DFT results

Bi2Sb2S3Te3, 2D sheet by DFT (PBEsol) → EA 4.96 eV
Ca2Ti3O8(110) (C2/m), film thickness 10.4 Å by HSE06 hybrid DFT → calculated bandgap energy 4.65 eV
BaPbFeNbO6 (F-43m) by r2SCAN meta-GGA (remark: doubtful) → harmonic mean of the directional hole effective masses 0.694 m₀
Co3Pt3Ni (R3m) by DFT (PBEsol) (remark: without LO-TO splitting) → highest-frequency Γ mode without LO–TO splitting 293 cm^-1
Ti2TaRu4Al (P4/mmm), Pd at the Ru position, 1 in every 16 substituted by r²SCAN+rVV10 → ΔE_sub 1.01 eV
Pd4Bi3 (I4/mmm) by r2SCAN meta-GGA → a-axis length 3.559 Å, unit-cell parameter c 22.24 Å
Mg3Pd5AuZn3 (Imm2) by AM05 → average DOS within approximately ±0.4 eV of the Fermi level 0.264 states/eV per atom
Fe8Co2Ni5Pt (I-42m), mid pair by DFT (PBEsol) → average DOS within approximately ±0.4 eV of the Fermi level 1.032 states/eV per atom, spin polarization near the Fermi level -21.48 %, total spin magnetic moment of the cell 53.94 μ_B, largest local spin magnetic moment μ_spin 2.630 μ_B, E_int of the pair (< 0 for attraction) -0.049 eV